Relaxed structures from a DFT study of one Ca atom on free-standing monolayer 1H-MoTe2 with one Te vacancy in the upper face

They can include metastable forms and reference structures, such as a clean host or a free molecule. Learned potentials proposed many of the starting structures, and made any amorphous part.

A slab (CaMo21Te41), relaxed in r2SCAN+rVV10:
63
Lattice="15.928 3.0653 0 -10.6187 12.2614 0 0 0 18" pbc="T T F"
Te -0.001 0.032 6.871
Te -1.775 3.117 6.98
Te 1.776 3.116 6.982
Te 12.368 3.096 6.982
Te 0.002 6.18 7.041
Te -5.299 9.216 7.041
Te -1.772 9.228 7.046
Te -7.063 12.287 6.98
Te -0.019 12.289 7.041
Te 3.524 12.282 6.981
Te 7.089 12.277 6.982
Te 5.311 3.098 7.064
Te 8.847 3.106 7.065
Te -3.543 6.154 7.052
Te 3.545 6.159 7.065
Te 7.077 6.163 7.073
Te 10.615 6.166 7.064
Te 1.776 9.233 7.052
Te 5.306 9.225 7.064
Te 8.84 9.223 7.065
Te -3.549 12.299 7.052
Mo 1.718 1.023 8.696
Mo 14.21 4.091 8.696
Mo 5.306 13.376 8.697
Mo 5.279 1.046 8.839
Mo -3.521 4.099 8.839
Mo 0.001 4.106 8.798
Mo 3.521 4.096 8.842
Mo 10.646 4.117 8.843
Mo -5.309 7.178 8.849
Mo -1.774 7.184 8.842
Mo 1.772 7.19 8.848
Mo -0.001 10.249 8.843
Mo -7.094 10.255 8.798
Mo -3.541 10.252 8.842
Mo 3.545 10.278 8.839
Mo 7.065 10.276 8.843
Mo -1.779 13.317 8.849
Mo 1.778 13.324 8.798
Mo 7.079 4.12 8.867
Mo 5.306 7.182 8.867
Mo 8.845 7.186 8.867
Te -1.707 3.009 10.591
Te 1.706 3.005 10.59
Te 5.293 3.083 10.643
Te 8.873 3.096 10.646
Te 12.499 3.091 10.589
Te -3.533 6.145 10.638
Te -0.002 6.142 10.619
Te 3.523 6.141 10.646
Te 10.636 6.157 10.642
Te -5.33 9.239 10.619
Te -1.772 9.229 10.639
Te 1.779 9.245 10.638
Te 5.303 9.248 10.643
Te 8.835 9.25 10.646
Te -7.191 12.283 10.591
Te -3.562 12.295 10.638
Te 0.017 12.305 10.619
Te 3.584 12.395 10.59
Te 7.028 12.393 10.59
Te 7.077 6.163 10.665
Ca 0.011 0.039 11.129

A slab (CaMo21Te41), relaxed in r2SCAN+rVV10:
63
Lattice="15.928 3.0653 0 -10.6187 12.2614 0 0 0 18" pbc="T T F"
Ca 5.311 13.241 6.16
Te -0.005 0.097 8.106
Te 12.333 3.08 8.14
Te -7.034 12.273 8.138
Te -1.794 3.102 8.173
Te 1.787 3.1 8.174
Te 5.311 3.073 8.239
Te 8.828 3.069 8.238
Te -3.536 6.134 8.239
Te -0.003 6.137 8.23
Te 3.537 6.129 8.242
Te 10.611 6.136 8.241
Te -5.255 9.185 8.213
Te -1.758 9.192 8.236
Te 1.754 9.171 8.227
Te 5.308 9.17 8.218
Te 8.868 9.168 8.236
Te 3.444 12.213 8.18
Te 7.174 12.211 8.182
Te -3.542 12.259 8.227
Te -0.054 12.254 8.211
Te 7.078 6.125 8.251
Mo 5.308 13.325 9.808
Mo 1.778 0.993 9.869
Mo 14.143 4.062 9.87
Mo -3.531 4.083 10.02
Mo -0.003 4.072 9.992
Mo 3.527 4.079 10.02
Mo 7.075 4.086 10.042
Mo 10.626 4.077 10.009
Mo -5.309 7.158 10.029
Mo -1.766 7.154 10.034
Mo 1.767 7.153 10.034
Mo 5.304 7.154 10.035
Mo 8.846 7.151 10.043
Mo -7.039 10.248 9.964
Mo -3.525 10.22 10.027
Mo 0.01 10.225 10.025
Mo 3.542 10.21 9.995
Mo 7.073 10.209 9.997
Mo -5.328 13.271 10.006
Mo -1.789 13.282 10.026
Mo 1.728 13.316 9.963
Te 3.598 12.382 11.705
Te 7.018 12.38 11.705
Te -1.725 2.955 11.761
Te 1.719 2.952 11.76
Te 5.287 3.045 11.818
Te 8.865 3.065 11.825
Te 12.479 3.069 11.768
Te -3.535 6.116 11.825
Te 0.001 6.098 11.814
Te 3.528 6.112 11.829
Te 7.072 6.131 11.84
Te 10.636 6.116 11.819
Te -5.322 9.217 11.805
Te -1.758 9.201 11.827
Te 1.79 9.215 11.819
Te 5.306 9.225 11.81
Te 8.832 9.22 11.822
Te -7.178 12.262 11.77
Te -3.565 12.266 11.821
Te 0.013 12.285 11.803

A slab (CaMo21Te41), relaxed in r2SCAN+rVV10:
63
Lattice="15.928 3.0653 0 -10.6187 12.2614 0 0 0 18" pbc="T T F"
Ca 3.447 14.28 6.175
Te 0.092 0.025 8.032
Te -1.77 3.119 8.113
Te 1.806 3.132 8.127
Te 3.51 12.118 8.132
Te 7.099 12.227 8.131
Te 5.319 3.075 8.224
Te 8.833 3.07 8.217
Te -3.554 6.127 8.221
Te 3.553 6.131 8.224
Te 7.093 6.123 8.25
Te -0.002 6.154 8.191
Te 10.607 6.154 8.218
Te 5.324 9.144 8.205
Te -5.308 9.194 8.191
Te -1.794 9.182 8.201
Te 1.74 9.157 8.2
Te 8.85 9.187 8.214
Te -0.062 12.228 8.153
Te -7.061 12.293 8.162
Te -3.55 12.264 8.216
Te 12.395 3.117 8.272
Mo 5.246 13.295 9.788
Mo 1.688 1.094 9.854
Mo 0.008 4.085 9.946
Mo 14.383 4.196 9.87
Mo -7.098 10.233 9.948
Mo 1.74 13.174 9.926
Mo 5.296 1.03 9.997
Mo -3.516 4.058 9.996
Mo 3.526 4.079 10.002
Mo 7.085 4.072 10.033
Mo 10.593 4.118 10.001
Mo -1.772 7.146 10.001
Mo 1.765 7.147 10.005
Mo 5.311 7.141 10.028
Mo -5.326 7.161 10.007
Mo 8.866 7.167 10.033
Mo -3.551 10.213 10.001
Mo -0.023 10.213 9.987
Mo 3.536 10.179 9.975
Mo 7.068 10.22 9.981
Mo -1.762 13.281 10
Te 12.578 3.058 11.634
Te -7.224 12.291 11.712
Te 3.582 12.322 11.713
Te 6.971 12.376 11.688
Te -1.682 3.006 11.785
Te 1.706 3.001 11.767
Te 5.289 3.052 11.813
Te 8.882 3.054 11.818
Te -3.543 6.113 11.788
Te -0.002 6.103 11.781
Te 3.524 6.112 11.811
Te 7.09 6.128 11.825
Te 10.651 6.124 11.818
Te -5.354 9.223 11.782
Te -1.782 9.19 11.796
Te 1.763 9.204 11.787
Te 5.305 9.212 11.796
Te 8.829 9.233 11.813
Te -3.558 12.262 11.793
Te 0.014 12.257 11.786

A slab (CaMo21Te41), relaxed in r2SCAN+rVV10:
63
Lattice="15.928 3.0653 0 -10.6187 12.2614 0 0 0 18" pbc="T T F"
Ca 0.023 2.134 6.175
Te 5.281 15.231 8.028
Te 12.347 3.064 8.133
Te -1.882 3.159 8.132
Te -7.039 12.234 8.115
Te 7.115 12.195 8.128
Te 5.333 3.063 8.218
Te 8.838 3.066 8.214
Te 3.549 6.14 8.217
Te 10.563 6.142 8.206
Te -3.562 6.174 8.201
Te -0.002 6.2 8.153
Te -5.292 9.184 8.192
Te -1.774 9.222 8.202
Te 1.774 9.202 8.217
Te 5.31 9.18 8.224
Te 8.84 9.182 8.224
Te 3.555 12.228 8.162
Te -3.54 12.273 8.223
Te -0.006 12.26 8.192
Te 1.809 3.032 8.273
Te 7.063 6.12 8.251
Mo 14.202 4.133 9.789
Mo 1.743 0.771 9.869
Mo -0.083 4.165 9.925
Mo -7.089 10.211 9.946
Mo 1.79 13.289 9.948
Mo 5.409 13.318 9.854
Mo 5.267 1.015 9.997
Mo 3.578 4.093 10.002
Mo 7.081 4.061 10.034
Mo 10.623 4.094 9.982
Mo 1.761 7.144 10
Mo -5.315 7.157 10.006
Mo -1.765 7.174 9.987
Mo 5.29 7.152 10.034
Mo 8.836 7.155 10.029
Mo 12.355 7.172 9.976
Mo -3.548 10.221 10.002
Mo -0.003 10.228 10.001
Mo 3.551 10.223 9.997
Mo 7.076 10.231 10.003
Mo -1.757 13.292 10.008
Te 1.665 2.904 11.634
Te -1.74 2.995 11.714
Te 12.54 3.1 11.686
Te 3.635 12.37 11.711
Te 5.284 3.039 11.82
Te 8.889 3.062 11.814
Te -3.533 6.131 11.787
Te -0.014 6.119 11.786
Te 3.51 6.106 11.819
Te 7.068 6.121 11.825
Te 10.632 6.125 11.797
Te -5.336 9.21 11.783
Te -1.773 9.208 11.797
Te 1.777 9.21 11.793
Te 5.305 9.217 11.813
Te 8.837 9.217 11.813
Te -7.181 12.215 11.784
Te -3.558 12.271 11.788
Te 0.043 12.285 11.782
Te 7.051 12.347 11.766

A slab (CaMo21Te41), relaxed in r2SCAN+rVV10:
63
Lattice="15.928 3.0653 0 -10.6187 12.2614 0 0 0 18" pbc="T T F"
Te 5.477 15.073 6.736
Te -1.91 3.312 6.982
Te -6.899 12.153 6.976
Te -0.015 6.283 7.115
Te 7.115 12.14 7.147
Te 1.591 2.944 7.15
Te 5.241 3.04 7.207
Te 10.528 6.076 7.247
Te -3.569 6.182 7.194
Te -5.244 9.156 7.172
Te -1.736 9.275 7.233
Te 8.895 3.1 7.348
Te 3.469 6.078 7.259
Te 7.006 6.095 7.279
Te 8.822 9.144 7.259
Te 1.787 9.247 7.291
Te 5.259 9.165 7.266
Te -3.469 12.303 7.25
Te 3.532 12.334 7.336
Te 0.098 12.391 7.339
Te 12.801 3.353 7.711
Mo -0.548 1.57 8.551
Mo 1.873 0.601 8.709
Mo -0.186 4.279 8.879
Mo -7.058 10.174 8.909
Mo 5.525 13.395 8.88
Mo 3.408 3.962 8.977
Mo 1.706 7.138 9.039
Mo -5.309 7.163 9.011
Mo -1.762 7.19 8.995
Mo 12.232 7.194 8.983
Mo -3.549 10.235 9.011
Mo 7.045 10.196 9.034
Mo -5.371 13.247 8.973
Mo 6.973 4.042 9.061
Mo 5.233 7.12 9.065
Mo 8.791 7.119 9.068
Mo 3.576 10.234 9.089
Mo 0.006 10.277 9.069
Mo -1.75 13.304 9.108
Mo 10.605 4.185 9.179
Mo 1.814 13.352 9.219
Te 1.424 2.714 10.503
Te -1.905 2.854 10.567
Te -7.167 12.159 10.75
Te 5.156 2.993 10.805
Te 3.429 6.003 10.801
Te -3.541 6.145 10.796
Te -0.065 6.124 10.834
Te -5.323 9.199 10.783
Te -1.789 9.218 10.816
Te 1.764 9.198 10.844
Te 8.831 9.21 10.819
Te -3.596 12.269 10.816
Te 7.122 12.325 10.777
Te 3.709 12.361 10.832
Te 8.768 3.091 10.89
Te 6.998 6.089 10.853
Te 10.555 6.208 10.906
Te 5.305 9.16 10.869
Te -0.006 12.272 10.929
Te 12.196 3.027 11.22
Ca 15.276 3.072 11.265

A slab (CaMo21Te41), relaxed in r2SCAN+rVV10:
63
Lattice="15.928 3.0653 0 -10.6187 12.2614 0 0 0 18" pbc="T T F"
Ca 14.117 4.25 6.135
Te 12.165 2.913 7.77
Te 3.56 12.141 8.02
Te -7.005 12.202 7.989
Te 10.582 6.151 8.127
Te -0.016 6.25 8.12
Te -5.313 9.179 8.133
Te -0.03 12.205 8.093
Te 7.09 12.175 8.078
Te -3.541 12.275 8.143
Te 5.262 15.205 8.089
Te 1.633 3.016 8.237
Te 5.239 3.056 8.187
Te 8.81 3.084 8.153
Te 3.489 6.064 8.209
Te 7.031 6.086 8.191
Te -3.556 6.184 8.158
Te 5.298 9.12 8.174
Te -1.797 9.213 8.155
Te 1.757 9.179 8.156
Te 8.833 9.154 8.173
Te -1.831 3.17 8.31
Mo 1.837 0.76 9.799
Mo 10.689 4.117 9.85
Mo 1.858 13.216 9.766
Mo 5.303 13.194 9.794
Mo -5.327 7.161 9.95
Mo -7.117 10.222 9.877
Mo -3.566 10.235 9.939
Mo -0.015 10.214 9.943
Mo 3.534 10.206 9.928
Mo 7.07 10.202 9.944
Mo -5.363 13.247 9.927
Mo -1.745 13.287 9.916
Mo 3.437 4.005 9.981
Mo 7.034 4.05 9.983
Mo -0.099 4.344 9.988
Mo 5.266 7.099 9.991
Mo 8.82 7.102 9.966
Mo -1.777 7.192 9.977
Mo 1.738 7.162 9.977
Mo 12.252 7.244 9.98
Mo -0.615 1.583 10.124
Te 13 3.231 11.222
Te 1.483 2.788 11.662
Te 8.953 3.073 11.688
Te -5.364 9.221 11.711
Te 5.288 9.188 11.745
Te 8.825 9.177 11.743
Te -7.144 12.192 11.74
Te -3.541 12.289 11.717
Te 0.105 12.333 11.661
Te 3.569 12.316 11.665
Te 7.021 12.317 11.687
Te 5.234 3.002 11.763
Te 3.472 6.058 11.775
Te 7.049 6.088 11.781
Te 10.605 6.058 11.754
Te -3.589 6.204 11.782
Te -0.018 6.26 11.846
Te 1.771 9.232 11.751
Te -1.796 9.256 11.755
Te -1.849 3.292 11.865

A slab (CaMo21Te41), relaxed in r2SCAN+rVV10:
63
Lattice="15.928 3.0653 0 -10.6187 12.2614 0 0 0 18" pbc="T T F"
Te 8.752 3.034 7.144
Te -1.815 3.123 7.079
Te 12.342 3.056 7.057
Te 1.645 3.273 7.077
Te 3.512 6.274 7.063
Te -1.774 9.187 7.14
Te 1.741 9.247 7.132
Te -6.976 12.055 7.087
Te -3.456 12.181 7.055
Te 7.133 12.171 7.07
Te 3.537 12.284 7.062
Te 5.105 2.961 7.25
Te -3.55 6.09 7.156
Te 7.008 6.082 7.168
Te 10.589 6.073 7.233
Te -0.032 6.238 7.152
Te -5.245 9.089 7.17
Te 8.842 9.128 7.171
Te 5.282 9.232 7.238
Te 0.023 12.288 7.227
Te 0.348 0.199 7.969
Mo 3.02 1.756 8.86
Mo -0.139 4.22 8.934
Mo 13.894 4.214 8.903
Mo 3.344 4.394 8.935
Mo -7.052 10.021 8.938
Mo -5.15 12.981 8.934
Mo 5.342 12.991 8.912
Mo 1.878 13.361 8.943
Mo 10.562 3.945 8.954
Mo 6.994 4.035 8.955
Mo -3.508 4.078 8.967
Mo -5.293 7.06 8.974
Mo 5.25 7.117 8.968
Mo 8.765 7.107 8.974
Mo -1.812 7.182 8.963
Mo 1.783 7.227 8.957
Mo -3.499 10.216 8.957
Mo -0.02 10.178 8.958
Mo 7.135 10.234 8.966
Mo 3.43 10.303 8.958
Mo -1.853 13.28 8.954
Te 5.09 2.95 10.604
Te 1.621 3.155 10.739
Te 10.595 6.06 10.698
Te -5.257 9.112 10.748
Te 5.275 9.236 10.691
Te -7.092 12.093 10.73
Te 0.028 12.294 10.675
Te 8.754 3.03 10.768
Te -1.763 3.064 10.811
Te 12.379 3.06 10.807
Te -3.538 6.089 10.783
Te 7.002 6.067 10.765
Te -0.024 6.217 10.755
Te 3.494 6.252 10.846
Te 8.838 9.136 10.778
Te -1.774 9.191 10.78
Te 1.739 9.245 10.784
Te -3.473 12.185 10.844
Te 7.111 12.235 10.826
Te 3.554 12.322 10.813
Ca 0.365 0.214 10.945

A slab (CaMo21Te41), relaxed in r2SCAN+rVV10:
63
Lattice="15.928 3.0653 0 -10.6187 12.2614 0 0 0 18" pbc="T T F"
Ca 0.032 0.018 6.87
Te 7.1 6.144 7.335
Te -1.684 2.99 7.41
Te 1.729 2.986 7.411
Te 5.315 3.065 7.358
Te 8.896 3.078 7.355
Te 12.522 3.073 7.411
Te -3.51 6.126 7.363
Te 0.021 6.123 7.382
Te 3.546 6.123 7.355
Te 10.66 6.139 7.358
Te -5.307 9.22 7.382
Te -1.749 9.21 7.361
Te 1.802 9.227 7.363
Te 5.325 9.23 7.358
Te 8.858 9.232 7.355
Te -7.168 12.264 7.41
Te -3.539 12.277 7.363
Te 0.039 12.287 7.382
Te 3.607 12.377 7.411
Te 7.051 12.374 7.411
Mo 7.102 4.101 9.133
Mo 5.329 7.164 9.133
Mo 8.868 7.167 9.133
Mo 5.302 1.028 9.162
Mo -3.498 4.081 9.162
Mo 0.024 4.088 9.203
Mo 3.544 4.077 9.158
Mo 10.669 4.098 9.158
Mo -5.286 7.159 9.152
Mo -1.752 7.166 9.158
Mo 1.795 7.171 9.152
Mo -7.071 10.236 9.203
Mo -3.519 10.234 9.159
Mo 0.022 10.231 9.158
Mo 3.568 10.26 9.162
Mo 7.088 10.258 9.158
Mo -1.755 13.298 9.152
Mo 1.801 13.306 9.202
Mo 1.741 1.005 9.305
Mo 14.234 4.073 9.304
Mo 5.33 13.358 9.304
Te 5.334 3.08 10.937
Te 8.87 3.088 10.936
Te -3.52 6.135 10.949
Te 3.568 6.14 10.936
Te 7.1 6.144 10.928
Te 10.638 6.147 10.936
Te 1.799 9.214 10.949
Te 5.329 9.207 10.936
Te 8.862 9.205 10.936
Te -3.526 12.281 10.949
Te -1.752 3.098 11.021
Te 1.799 3.098 11.02
Te 12.391 3.078 11.018
Te 0.024 6.162 10.96
Te -5.275 9.198 10.96
Te -1.749 9.21 10.955
Te -7.04 12.268 11.021
Te 0.004 12.27 10.96
Te 3.547 12.263 11.02
Te 7.112 12.259 11.019
Te 0.022 0.014 11.13
